Computed values

| formula | symmetry | case | theory | remark | result |
|---|---|---|---|---|---|
| solid Mn(C2H12B2N)2 (C2H12B2N has SMILES [BH3-][N+]([BH3-])(C)C) | - | I-42d phase, molecular solid, 4 formula units in each primitive cell | rev-vdW-DF2 | this method missed its lab check on differences between like compounds | change in zero-point energy on sublimation -2.2 kJ/mol |
| (011)-twinned MnP-type NiSi with Ni replaced by Cu at the twin boundary | - | 3.01 solute atoms/nm² | PBEsol + Landauer transport | the same calculation in r2SCAN missed its lab check on pure metals' clean boundaries; may not be converged | specific resistance added to the clean boundary's -0.080 fΩ m²; specific resistance 1.70 fΩ m²; mean electron reflection probability 49.3 %; Landauer conductance per area 0.2891 ×10¹⁵ S/m² |
| Al(CH3)2Cl* → Al(CH3)2* + Cl* on Al-precovered Al/Sc-terminated Al3Sc(111) (16.4 Al/nm²) | - | in-plane cell area 1.16 nm² | harmonic transition-state theory on r²SCAN+rVV10//rev-vdW-DF2 | the same calculation in rev-vdW-DF2 missed its lab check on clean surfaces' barriers; the surface itself rearranges; an adsorbed state may be short-lived; may be too fast, as any rise to the separated fragments isn't counted | log10 of the forward rate constant in s⁻¹ (200 °C) 8.3; log10 of the forward rate constant in s⁻¹ (300 °C) 9.2; log10 of the forward rate constant in s⁻¹ (400 °C) 9.7 |
| octafluorocyclobutane adsorbed on bare Cu(100) | - | adsorbed without dissociation, 0.99/nm² | r²SCAN+rVV10 | - | deformation energy of the surface 0.00 eV; deformation energy of the adsorbate 0.01 eV; interaction energy of the deformed adsorbate and surface -0.41 eV; nonlocal dispersion term of the adsorption energy -0.31 eV |
| Ti2N | P42/mnm | P migration by the interstitial mechanism, at rest P takes a site of N and pushes that atom out, in the fastest direction, along [001], under 1 bar each of PH3 and H2, as if the solution stayed dilute and no compound formed | PBEsol + harmonic transition-state theory on rescaled r²SCAN geometries and vibrations | not checked against measurements; the lowest interstitial has a host atom off its site, which may take a high barrier to reach; in the undisturbed crystal it would dissolve less, bind to vacancies more strongly and perhaps move faster; one saddle of the network is mostly a move of host atoms, with an assumed prefactor; a lower path may have been missed; reaching this path from the most stable site may cost more | log10 of the permeability in atoms/(m s) (100 °C) 7.7; log10 of the permeability in atoms/(m s) (400 °C) 14.0 |
| F penetration into W(100) | - | F coverage 1.2 atoms/nm², from the most stable surface site to the most stable subsurface site up to 2.15 Å deep | RPBE + harmonic transition-state theory on rescaled rev-vdW-DF2 geometries and vibrations | not checked against measurements | log10 of the rate constant in s⁻¹ (200 °C) -64.4; log10 of the rate constant in s⁻¹ (300 °C) -51.1; log10 of the rate constant in s⁻¹ (400 °C) -41.8 |
| monoclinic HfO2 | P21/c | Li on Hf's site, charge -3, C1 symmetry, atom: the defect's Li, with 4 O as neighbours | RPBE at r²SCAN's lattice | - | single-atom (Einstein) wavenumber (stiffest axis, with all other atoms held) 385 cm-1 |
| CoSi | P213 | unsupported (111) film with a thickness of 0.76 nm, made, 12 atomic layers, inequivalent faces, top face Co-terminated and cut 0.71 Å above the next Si layer, with an ordered F overlayer of 3 atoms/nm² on the top face | r2SCAN | magnetic here, unlike the bulk, perhaps spuriously | relaxed interlayer spacing (layers 1 and 2 from the top) 0.370 Å; relaxed interlayer spacing (layers 2 and 3 from the top) 0.818 Å; relaxed interlayer spacing (layers 3 and 4 from the top) 0.921 Å |
| TaN | P-6m2 | Fe_{i} migration | PBEsol on r²SCAN geometries | - | magnetic moment of Fe (at the transition state) 0.35 μB |
| Ru | P63/mmc | randomly distributed substitutional Mo on Ru sites, 3.1 for every 100 atomic sites of the perfect crystal | PBEsol | - | typical distance from Mo to the nearest Mo 3.72 Å; typical distance from Mo to the nearest Ru 2.63 Å; typical distance from Ru to the nearest Ru 2.62 Å |
| amorphous In-Ga-Zn-O (In:Ga:Zn = 3:1:2) | - | O atom (bonded to 1 In and 2 Ga; 3.65 Å from the defect) at an O vacancy (charge 0; the missing O was bonded to 1 In and 2 Zn; nearest metals Zn at 1.7 Å, Zn at 1.8 Å, In at 1.8 Å, In at 3.2 Å and Ga at 3.5 Å) | HSE06 on r²SCAN geometries | such values missed their lab check; a learned potential made the glass | quadrupole coupling C_Q of ¹⁷O 4.80 MHz |
| NiAl | Pm-3m | cleavage through a sheet of Al on Ni sites in the (110) plane, 2.16 Al per nm² or 1 per 4 primitive cells of the plane, neutral cell, cut between atomic planes 2.02 Å apart, with Ni and Al outermost on both sides | PBEsol on rescaled r²SCAN geometries | not checked against measurements | change in the rigid work of separation per Al atom (from the pure crystal's) -0.88 eV; peak traction (in rigid separation, estimated at r2SCAN's peak opening) 25.4 GPa; relative change in the peak traction (from the pure crystal's, estimated at r2SCAN's peak opening) -6.1 % |
| quartz (SiO2) | P3221 | carbon–magnesium complex (C_{Si}–Mg_{Si}), lowest-energy structure taken separately for each charge | DD-r²SCAN | not checked against measurements | relaxation volume (charge -1, Fermi level at the valence band top) 13.6 Å³; relaxation volume (charge -1, Fermi level at the conduction band bottom) -7.1 Å³ |
| hafnon (HfSiO4) | - | titanium atom occupying a hafnium lattice site (Ti_{Hf}), charge +1, spin 1/2, about C1 symmetry, nucleus: Ti with 7 O at 1.93 to 2.23 Å, part of the defect, 2.82 Å from the atom with the most spin | HSE06 | not checked against measurements | quadrupole coupling eQVzz/h of ⁴⁷Ti 30.9 MHz; field-gradient asymmetry η 0.16 |
| amorphous InGaO_x (In/Ga = 3/1) | - | O atom (bonded to 2 In and 1 Ga at 1.81 to 2.13 Å), melt-quench model no. 7, without defects | r2SCAN | such values missed their lab check; a learned potential made the glass | quadrupole coupling C_Q of ¹⁷O 4.96 MHz; field-gradient asymmetry η 0.20 |
| reaction of SiH3N(CH3)2 with (CH3)3CNH2 to form SiH3NHC(CH3)3 and HN(CH3)2 in the gas phase | - | - | CCSD(T)//ωB97X-D3(BJ) | - | reaction enthalpy at 298 K 2.5 kJ/mol |
| 4H-SiC | P63mc | Cl on C's site next to interstitial F, 4H polytype, charge -1, spin 1/2, on the hexagonal site of C, about C1 symmetry, nucleus: Si with 4 C at 1.85 to 1.88 Å, 2.65 Å from the atom with the most spin | DD-PBE0 on HSE06 geometries | the isotropic part lacks core polarization | isotropic ²⁹Si hyperfine coupling a -42.9 MHz; axial ²⁹Si hyperfine coupling b (A∥ = a + 2b) -1.27 MHz |
| bare Cu2O (111) substrate | - | surface Cu atom (bonded to H and O, and to Si of the adsorbate; 0.6 Å below the adsorbate-free surface's top heavy atom) beside reacted SiH4 (split into SiH3 (on Cu and O) and H (on Cu)), surface coverage 0.81 nm⁻² | PBEsol ΔSCF on r²SCAN+rVV10 geometries | its lab check passed, but had no case like this; another termination may be more stable; the surface is metastable, as it has a lower form; includes a rearrangement of the slab; other products may be lower; less sure for a transition metal in a compound | core-level Cu 2p3/2 binding-energy shift (relative to the substrate's own line) 0.69 eV |
| reaction MoO2F2* + B* → MoO2F* + BF* on Mo(110) precovered with 23.2 B per nm² | - | in-plane cell area 1.12 nm² | optB88-vdW//rev-vdW-DF2 | the same calculation in rev-vdW-DF2 missed its lab check on clean surfaces' barriers | activation barrier from the separately adsorbed reactants 1.21 eV; energy of the transition state less that on the clean surface, both relative to the gas 2.18 eV |
| slab of Si(100)-(2×1) with one NH2 and one H bonded to every dimer, NH2 lining one side of the row and H the other | - | etch step (*Si)2(*SiH)Si(NH2) + HBr(g) → (*Si)2SiBr(NH2) + *SiH2 (HBr breaking the Si-Si dimer bond), simulation cell of 1.18 nm² | r²SCAN+rVV10 | not checked against measurements | reaction energy (from the separated reactants to the product) -1.10 eV |
| isolated Sb adatom on Hf(0001) at an A step (square microfacet) | - | - | PBEsol | not checked against measurements | adsorption energy at the step's foot, from the free atom (negative if bound) -5.306 eV |
| RP-structured Sr5Sn4O13 | - | stress-free crystal, space group 36 (Cmc21), undistorted RP cell directions, a no longer than b | LDA | the same calculation in r2SCAN+rVV10 missed its lab check | soft-mode frequency along a 150 cm-1; soft-mode frequency along b 150 cm-1; soft-mode frequency along c 156 cm-1; soft-mode share of the ionic permittivity along a 0.13; soft-mode share of the ionic permittivity along b 0.13; soft-mode share of the ionic permittivity along c 0.17 |
| tungsten substituting for gallium together with added hydrogen near the amorphous SiO2/amorphous InGaZnO4 interface | - | a-InGaZnO4 side of interface 1, d = 0.3 Å | HISS | one site in one model; the glass itself may hold the carrier; the passivant doesn't stay bonded at the defect; its depth differs with its charge; not checked against measurements | transition level above valence band of amorphous InGaZnO4 (+3/+2) 2.56 eV |
| barium and tungsten co-doped o-Hf0.5Zr0.5O2 (Pbcn), dopant contents 6.25% Ba and 6.25% W of cation sites | - | relaxed lattice parameters and positions (zero stress), one Hf14Zr14Ba2W2O64 SQS, no configurational averaging | r²SCAN+rVV10 | not checked against measurements | energy relative to the polar Pca21 phase 20.2 meV per formula unit |
| aqueous reaction SiF3-NHSiH3 + HF2⁻ (Si–N scission, SiN_x cluster model) | - | microsolvated by 2 extra waters, 1 mol/L etchant, associative route | LC-ωPBE-D3(BJ)/SMD//B3LYP-D4 | this method missed its lab check | Gibbs energy of the product complex relative to the separated reactants (25 °C) -65.7 kJ/mol |
| amorphous InGaO_x (In/Ga = 2/1) | - | O atom (bonded to 1 In and 2 Ga at 1.83 to 2.15 Å) (the higher in coupling of 2 such), melt-quench model no. 7, without defects | r2SCAN | such values missed their lab check; a learned potential made the glass | quadrupole coupling C_Q of ¹⁷O 5.00 MHz; field-gradient asymmetry η 0.48 |
| decomposition of surface-bound CH3CHOH to surface-bound CH3CHO and hydrogen adatom on Pt(111) | - | - | harmonic transition-state theory on rev-vdW-DF2 | this method missed its lab check on barriers | log10 of the forward rate constant in s⁻¹ (200 °C) 8.6; log10 of the forward rate constant in s⁻¹ (300 °C) 9.6; log10 of the forward rate constant in s⁻¹ (400 °C) 10.3; log10 of the backward rate constant in s⁻¹ (300 °C, per site at unit coverages) 12.1 |
| [Ru(SO4)(OH)(H2O)4]- (solvent: water) | - | octahedral, singlet, ligand bound by 1 sulfuryl O; ligand, in any protonation state: sulfate | ωB97M-V/SMD//B3LYP-D4 with no outer waters | - | Wiberg bond order from Ru to the ligand's sulfuryl O 0.32; Wiberg bond order from Ru to hydroxide 0.44; lowest Wiberg bond order from Ru to water 0.23; highest Wiberg bond order from Ru to water 0.29 |
| interstitial O near the Al2O3/GaN(0001) interface | - | 5.4 Å into the GaN from interface 2, the N face, (000-1), of GaN against Al2O3, bonded to 4 Ga at charge +2, bonded to 2 Ga + 1 N at charge 0 | TASK | one site in one model; includes a wider rearrangement of the stack; the defect moves or rebonds away from this site; the same calculation in HSE06 missed its lab check | transition level above valence band of GaN (+2/+1) 1.03 eV; transition level above valence band of GaN (+1/0) 1.29 eV |
| Si(SiH3)3-H + HO2⁻ reaction (aqueous Si-H oxidation, cluster model of Si) | - | oxidation via a stepwise pathway, no additional explicit solvent water, etchant at 1 M | LC-ωPBE-D3(BJ)/SMD//B3LYP-D4 | this method missed its lab check; no saddle was found, so a constrained structure stands in for it; in ωB97M-V/SMD it lies below a neighboring minimum, so is no barrier from that side; with so few waters the separated reactants lie too high, so the etchant seems too reactive | Gibbs energy of the first transition state relative to the separated reactants (Si-O forms, 25 °C) 30.8 kJ/mol |
| B1 MgO | - | sodium atom occupying a magnesium lattice site (Na_{Mg}), charge 0, spin 1/2, about Cs symmetry, nucleus: O with 6 Mg at 2.09 to 2.14 Å, 2.88 Å from the atom with the most spin | DD-PBE0 on HSE06 geometries | HSE06, which gave the structure, may spread the hole too far; its structure isn't quite that of the measured centre | isotropic ¹⁷O hyperfine coupling a -4.61 MHz; axial ¹⁷O hyperfine coupling b (A∥ = a + 2b) -9.26 MHz; quadrupole coupling eQVzz/h of ¹⁷O -1.24 MHz; net spin on the atom (in its Voronoi cell) 0.052 electrons |
| amorphous InZnO_x (In/Zn = 1/1) | - | O atom (bonded to 3 In and 1 Zn at 1.89 to 2.48 Å), melt-quench model no. 7, without defects | HSE06 on r²SCAN geometries | such values missed their lab check; a learned potential made the glass | quadrupole coupling C_Q of ¹⁷O 3.03 MHz |